DFT results

[HSE06-D3(BJ)//r2SCAN+rVV10] amorphous SiO2 with 4.1 OH/nm², tricarbonyl(1,3-cyclohexadiene)ruthenium adsorbed on a full inhibitor layer of acetic acid (bound by AcOH + OH* → C2H3O2* + H2O; 3.4 per nm²), 1.45 nm² cell (remark: not checked against measurements; one patch of a glass that a learned potential made; the slab has a lower form): molecular adsorption energy (negative if bound) = -0.75 eV
[rev-vdW-DF2] dissociation of adsorbed Ru(cyclo[CH2CHCHCHCHCH])(CO)3 into Ru(CO)3* and cyclo[CH2CHCHCHCHCH]* on Ru(10-15) (remark: this method puts whole depositions too far uphill): surface reaction energy ΔE, each adsorbate in its own cell = -0.89 eV
[optB86b-vdW] an antiparallel bilayer of PtS2 on GaS sliding from AbbA BaC to AbbA CbA stacking, sites lettered from the bottom, anions in capitals, strained to a common lattice (remark: not checked against measurements): lattice const. = 3.567 Å, change in the electrostatic potential jump, upper minus lower vacuum = -103.2 mV, switchable 2D polarization (half the absolute change in out-of-plane dipole moment per unit area) = 0.457 pC/m
[PBEsol ΔSCF on r2SCAN+rVV10 geometries] bare Pt(111) slab, Ru atom (in C9H9O3Ru; bonded to 7 C, and to Pt of the surface) of the adsorbed product of the step Ru(dmbd)(CO)3 → C9H9O3Ru* + H* (Ru(dmbd)(CO)3 dissociates at a C-H bond of one of the diene's methyls; dmbd = 2,3-dimethylbutadiene), coverage 0.94 per nm² (remark: not checked against measurements; the program warned about the relaxation's electronic state; the product may have lower forms; less sure for a transition metal in a compound): core-level Ru 3d5/2 binding-energy shift (relative to Ru bonded to 7 C in gaseous Ru(dmbd)(CO)3, after adding the adsorbate-free surface's work function) = -0.95 eV
[ωB97M-V//PBE0-D3(BJ)] gas-phase reaction Sc(OtBu)3 + NH3 → Sc(NH2)(OtBu)2 + tBuOH (remark: not checked against measurements; the saddle lies below the separated products; the reactants first form a complex; the barrier from the reactants' complex may be much higher): one-step activation enthalpy at 298 K relative to the separated reactants = -31.6 kJ mol⁻¹, Gibbs free energy of activation at 298 K and 1 bar (one step, relative to separated reactants) = 24 kJ mol⁻¹, Gibbs free energy of activation at 500 K and 1 bar (one step, relative to separated reactants) = 62 kJ mol⁻¹, Gibbs free energy of activation at 700 K and 1 bar (one step, relative to separated reactants) = 100 kJ mol⁻¹
[r2SCAN+rVV10] pseudomorphic Al on Ru(0001): equibiaxial mismatch strain ε_xx = ε_yy relative to the film's own fcc (111) (tensile > 0) = -4.4 %
[r2SCAN] TiN(111)/Hf0.5Zr0.5O2 (orthorhombic)/TiN(111) + 5.6 O/nm², O atom (bonded to 2 Zr at 2.08 to 2.28 Å and 2 Hf at 2.16 to 2.21 Å; 2.4 Å from the defect's centre; 4.1 Å into the orthorhombic Hf0.5Zr0.5O2 from the electrode's outer plane that the polarization points away from) at an O vacancy (3.8 Å into the orthorhombic Hf0.5Zr0.5O2 from the electrode's outer plane that the polarization points away from) in a stack (remark: one small model of the interface; the oxide has a head-to-head domain wall): O Bader charge (ground state) = -1.39 e, electron gain on the core-hole atom in bands within about 1 eV of the Fermi level = 0.00
[r2SCAN+rVV10] (2×1) Si(100) with one fluorine atom chemisorbed on each atom of the surface dimers, etch step (*Ge)2(*GeF)SiF + HF(g) → (*Ge)(*GeF)SiF2 + *GeH (HF breaking the Si-Ge back bond; Ge in place of three of the site's Si neighbours), 1.18 nm² cell: difference in outward supercell dipole between the transition state and the starting surface (TS minus surface) = 0.07 e Å, Hirshfeld atomic charge q(Ge) of the reacting atom at the TS = -0.07 e, Hirshfeld atomic charge q(Si) of the reacting atom at the TS = 0.27 e, Hirshfeld atomic charge q(F) of the reacting atom at the TS = -0.05 e, Hirshfeld atomic charge q(H) of the reacting atom at the TS = 0.10 e, outward dipole moment of the cell with the products adsorbed, relative to the unreacted surface = -0.02 e Å
[r2SCAN] polar o-ZrO2 with 6.25% of the cations replaced by Ti, (111) film at -2% biaxial strain, one quasi-random Zr30Ti2O64 cell, uniform polarization reversal with the polar and spacer layers swapping roles (remark: not checked against measurements): energy barrier for polarization reversal = 28.2 meV per formula unit, energy of the switched state relative to the initial state, with the dopant sites unchanged = 0.0 meV per formula unit, c-axis spontaneous polarization, half the polarization change on switching = 56.6 μC cm⁻²
[transition-state theory on optB88-vdW//r2SCAN+rVV10] m-ZrO2(-111) hydroxylated with 4.5 bridging OH nm⁻², reaction [C5H7O2]* + Ru(tmm)(CO)3 → [C5H7O2]Ru(tmm)(CO)2* + CO (Ru(tmm)(CO)3 = tricarbonyl(trimethylenemethane)ruthenium) at a full inhibitor layer of acetylacetone (enol) (bound by Hacac + OH* → C5H7O2* + H2O; 3.0 per nm²), less one molecule per cell,, 1.33 nm² cell, gas at 10 Pa (remark: not checked against measurements; from a constrained structure, not a true saddle; the reference layer relaxed to a lower form; with estimated vibrations): log10 of the net rate per site in s⁻¹ at 150 °C, ignoring competing reactions = -19.2, log10 of the net rate per site in s⁻¹ at 250 °C, ignoring competing reactions = -15.6, log10 of the net rate per site in s⁻¹ at 350 °C, ignoring competing reactions = -13.2
[r2SCAN+rVV10] bare, unpassivated NiSi(010) (space group No. 62, Pnma setting, b shortest), Cl atom (bonded to Ta, and to Ni of the surface; Cl-Ta 2.39 Å, Cl-surface Ni 2.26 Å) of intact adsorbed TaCl5, coverage 0.89 per nm² (remark: the thin slab distorts; the surface is metastable, as it has a lower form; at best metastable, as a reacted form is lower): height above the topmost non-hydrogen atom of the adsorbate-free surface = 2.6 Å
[PBEsol] Gd/F co-substituted polar orthorhombic HfO2, Gd at 3.12% of the cation sublattice and F at 1.56% of the anion sublattice, stress-free, one quasi-random Hf31GdO63F cell: direction-averaged clamped-strain static permittivity = 22.2, clamped static relative permittivity along a (long axis) = 19.8, constant-strain static dielectric constant, b-axis component = 24.4, static dielectric constant along the polar c axis at fixed strain = 22.4